[r2SCAN+rVV10] Sn3Te4 (0001) surface [R-3m, No. 166]: workfunction = 4.99 eV
[r2SCAN+rVV10] RbLa3Se4 [P63/mmc]: volumetric mass density = 5.52 g/cm3, energy relative to competing phases = 14 meV per atom, E_coh per atom = 5.19 eV per atom, N(EF) = 0.39 per eV per atom
[strained cells' stresses (r2SCAN)] Ta2Ni3Se8 [Pbam, No. 55]: longitudinal modulus used as AMSET input = 65 GPa
[r2SCAN] RbGeIO6 [P312, No. 149]: bulk modulus = 62 GPa
[r2SCAN, for the best-conducting or the mean polarisation] V4W3Al [Im-3m, No. 229] (remark: above a zero of ε1 at 0.55 eV that is too damped to count): energy ħω_pl of the lowest plasma resonance (highest-conductivity or mean polarisation) = 14.80 eV
[r2SCAN] Cd4TeSeS2 [I-42m, No. 121]: largest eigenvalue of κ_lat (r2SCAN, phonon BTE, T = 300 K) = 5.36 W/mK
[r2SCAN] Ba3Nb16O23 [Cmmm, No. 65]: plasma frequency anisotropy ωp,mid/ωp,max along the principal axes = 0.53, α_sol (flat surface) = 60 %, T_vis (daylight, 10 nm thick film) = 40 %, −ε′/ε″ (633 nm) = 0.00, reflectance R at λ = 633 nm = 42 %, 633 nm reflectivity contrast between light polarizations = 12 points
[the bands' velocities (r2SCAN, with PBEsol's spin-orbit correction)] Nb5W3 [Im-3m, No. 229], spin-orbit: if heavy: bare plasma frequency from the r2SCAN functional, after any correction for spin-orbit effects = 7.99 eV